MEAM (force field) predicts that Al$_3$Mg in Cmmm, #65 has a V/N of 18.2 Å3/atom.
LDA gives SnPI in Cm, #8 (+1.12% shear, axes [010] and [001]) a hole effective mass (harmonic mean over directions) of 0.611 m0.